Calculated properties

We ran HSE06 on a substitutional Ge impurity at the Si site in Au6LaSi2 (P4/mmm) (1/8 substitution) and found that its substitution energy is 0.2 eV.
We ran SevenNet-l3i5 (machine-learned potential) on the Al3V4 (1 0 0) surface (I4/mmm) (6.2 Å slab) and found that its surface energy is 2.1 J/m2.